First-principles data

crystal, case, theory, remark, highest temperature of the ALD window (scanned from 50 to 400 °C) [°C]
"thermal ALD of Rh on Rh(211) from Rh(C2H4)2Cp, then HCOOH", "doses: 10 Pa for 2 s then 100 Pa for 10 s, with 5 s purges", a mean-field microkinetic model on r2SCAN+rVV10//rev-vdW-DF2 (worse than guessing on published processes), "this model missed its lab check; every site acts as a step edge in the model; the precursor already loosens a ligand as it lands; the model has no sink for the precursor's carbon, so any that stays limits growth; no sign that the precursor is stable; the slab's lower magnetic state isn't used", 400
thermal ALD growth of iridium on Ir(211) using Ir(acac)(CO)2–O2–H2 cycles, "doses: 10 Pa for 2 s then 100 Pa for 10 s then 100 Pa for 10 s, with 5 s purges, acac: acetylacetonate", a mean-field microkinetic model on optB88-vdW//rev-vdW-DF2 (worse than guessing on published processes), "this model missed its lab check; every site acts as a step edge in the model; the precursor already loosens a ligand as it lands; the model has no sink for the precursor's carbon, so any that stays limits growth; no sign that the precursor is stable", 275
"Ru-on-Ru(0001) thermal ALD with a Ru(C6H6)(η⁴-1,3-C6H8) half-cycle followed by the HCOOH half-cycle", "doses: 10 Pa for 2 s then 100 Pa for 10 s, with 5 s purges, chd: 1,3-cyclohexadiene", a mean-field microkinetic model on optB88-vdW//rev-vdW-DF2 (worse than guessing on published processes), "this model missed its lab check; the model has no sink for the precursor's carbon, so any that stays limits growth; no sign that the precursor is stable", 400